First-principles data

We ran PBEsol on cubic Na in No. 229 (relaxed from I-43d) (remark: doubtful) and found that its average nearest-neighbor distance ⟨d_NN⟩ is 3.586 Å, its unit-cell parameter a is 4.140 Å and its shortest Na nearest-neighbor distance is 3.586 Å. Experimentally, it has a = 4.29 Å (bcc, 298 K).

When cubic CsAu in No. 221 (-3.6% strain along the [001] axis, no transverse cell relaxation) is calculated with PBEsol, the average nearest-neighbor distance ⟨d_NN⟩ is 3.567 Å, the shortest Au–X distance (X in the first shell) is 3.567 Å and the distance from Au to its farthest first-shell neighbor is 3.567 Å.